Calculated properties

compound; symmetry; system; method; remark; substitution energy [eV]
SrCu; P6₃/mmc; Pt-for-Cu substitution (site 2 of 2), substituted fraction x = 1/16; mBEEF; doubtful: it includes the strain energy of another functional's geometry; -1.68
BaW₄O₁₂; Im3̄m; P-for-O substitution, substituted fraction x = 1/24; BEEF-vdW; doubtful: it includes the strain energy of another functional's geometry; 6.18
MnPdCu4; F-43m; Re substituting for Mn, 1 in 4; vdW-DF-cx; doubtful: it includes the strain energy of another functional's geometry; 1.21
body-centered cubic V; -; Li at a substitutional site, substituted fraction x = 1/32; hybrid DFT (HSE06); -; 1.66
Cu₆ZnGa; P6̄m2; Au-for-Cu substitution (site 1 of 2), substituted fraction x = 1/18; DFT-PBEsol; -; 0.00
Ca3BSbO3; P63/mmc; Ge substituting for B, 1 in 6; DFT (r2SCAN); -; 4.23
Mg₃In₂Ge₃N₈; P4̄; Zn-for-Mg substitution (site 1 of 2), substituted fraction x = 1/6; r2SCAN+D3(BJ)-ATM; -; 1.59
Au₂Cu₂SnBi; I4mm; Zn-for-Au substitution (next to 1 Au, 4 Bi, 4 Cu and 1 Sn), substituted fraction x = 1/10; hybrid DFT (HSE06); -; 0.19
Mo₆CoAg; Pm3̄; In-for-Ag substitution, substituted fraction x = 1/4; DFT (r2SCAN); doubtful; -0.91
NiAl2O4; I41/amd; Hf substituting for Al, 1 in 8; DFT (LDA); doubtful: it includes the strain energy of another functional's geometry; -0.66
Pt₆AuGa; P4/mmm; Hg-for-Au substitution, substituted fraction x = 1/4; r2SCAN+SOC; doubtful: it includes the strain energy of another functional's geometry; -0.13
La₂Zr₂GeO₉; C2/m; F-for-O substitution (site 7 of 7), substituted fraction x = 1/18; AM05; doubtful: it includes the strain energy of another functional's geometry; 0.84
anorpiment (As₂S₃); -; Si-for-As substitution (site 1 of 4), substituted fraction x = 1/16; HSE06+D3(BJ); doubtful: it includes the strain energy of another functional's geometry; 0.01
Ga₅AlN₆; Pmm2; Hg-for-Ga substitution (site 1 of 3), substituted fraction x = 1/20; PET-OMat-S (machine-learned potential); -; 4.58
Mg₂Pb₂S₃Se; Pm; Cl-for-S substitution (site 3 of 3), substituted fraction x = 1/12; r2SCAN+rVV10; -; 0.31
Ta₂WSe₂Te₄; P3m1; Br-for-Se substitution (site 1 of 2), substituted fraction x = 1/8; r2SCAN+rVV10; doubtful: the cells may differ in a second way, such as a distortion that only some of them made, so their differences needn't come from the stated change; 0.85